Q: What does transition-state theory on HSE06-D3(BJ)//r2SCAN+rVV10 give for the etch step Cl2(g) → Cl (on a further Si) + Cl (on a further Si), with the surface's Si-Si parted (the first reaction of Cl2 near the Si-Si back bond of (*Si)SiF3; once the site has reacted with 2 F2) on Si(100)-2×1 with the dangling bond of every dimer atom saturated by one F (1.18 nm² surface cell) (remark: r2SCAN+rVV10 missed its lab check on barriers; a lower path may exist; another bond may react more easily)?
A: The log10 reaction rate (s⁻¹ per free site, from gas, 1 Torr, 25 °C) is -5.1, the log10 reaction rate (s⁻¹ per free site, from gas, 1 Torr, 250 °C) is -1.9, the log10 reaction rate (s⁻¹ per free site, from gas, 1 Torr, 600 °C) is 0.0, the log10 of the elementary-step rate constant in s⁻¹ from the adsorbed state at T = 25 °C is 1.2 and the log10 of the elementary-step rate constant in s⁻¹ from the adsorbed state at T = 250 °C is 5.7.

Task: estimate the transition-state theory on rev-vdW-DF2//r2SCAN+rVV10 result for the etch step (*O)SiF3 + PF3(g) → *OPF2 + SiF4(g) (PF3 breaking the last Si-O back bond; once the site has reacted with 2 HF) on amorphous SiO2 with 4.1 OH per nm² (at the Si that starts bonded to F at 1.56, F at 1.57, F at 1.57 and O at 1.60 Å, whose 1.60 Å bond breaks, 1.45 nm² cell) (remark: r2SCAN+rVV10 missed its lab check on barriers; a higher saddle may lie on the way; one patch of a glass that a learned potential made; one site of one small amorphous model; the surface is metastable, as it has a lower form).
Answer: log10 reaction rate (s⁻¹ per free site, from gas, 1 Torr, 25 °C) -21.8, log10 reaction rate (s⁻¹ per free site, from gas, 1 Torr, 250 °C) -12.2, log10 reaction rate (s⁻¹ per free site, from gas, 1 Torr, 600 °C) -6.9, log10 of the elementary-step rate constant in s⁻¹ from the adsorbed state at T = 25 °C -14.7, log10 of the elementary-step rate constant in s⁻¹ from the adsorbed state at T = 250 °C -3.5 and log10 of the elementary-step rate constant in s⁻¹ from the adsorbed state at T = 600 °C 2.5

Task: estimate the transition-state theory on HSE06-D3(BJ)//r2SCAN+rVV10 with a ωB97M-V cluster correction result for the etch step (*Si)SiCl3 + HCl(g) → *SiH + SiCl4(g) (HCl breaking the last Si-Si back bond; once the site has reacted with 2 HCl) on Si0.5Ge0.5(100)-(2×1), with one Cl on each dimer atom (1.22 nm² cell) (remark: r2SCAN+rVV10 missed its lab check on barriers; a higher saddle may lie on the way; a lower path may exist; includes the strain of a crowded layer; one random arrangement of the alloy).
Answer: log10 of the rate per empty site in s⁻¹ for gas-phase reactant at 1 Torr crossing the barrier at 25 °C -30.4, log10 of the rate per empty site in s⁻¹ for gas-phase reactant at 1 Torr crossing the barrier at 250 °C -16.1, log10 of the rate per empty site in s⁻¹ for gas-phase reactant at 1 Torr crossing the barrier at 600 °C -8.3, log10 k_ads→TS (s⁻¹) at 25 °C, adsorbed state as reactant -24.0 and log10 k_ads→TS (s⁻¹) at 250 °C, adsorbed state as reactant -8.8